Simulation summary

formula; system; method; result
gaseous ZnCl2(PMe3); -; PBE0-D3(BJ); "min. d(Zn-Cl) (central atom–ligand) 2.140 Å; max. Zn-Cl bond length (central atom to ligand) 2.156 Å; Zn-P bond length (central atom to ligand) 2.386 Å; intrinsic atomic orbital charge on the central Zn 1.32 e; QTAIM charge on the central Zn 1.02 e"
gaseous ZnCl2(OMe2)⁻; doublet, in loosely held pieces, anion of: dichloro(dimethyl ether)zinc; ωB97X-D3(BJ); "minimum internuclear distance r_min(Zn–Cl) 2.281 Å; interatomic distance d(Zn-O) 5.226 Å"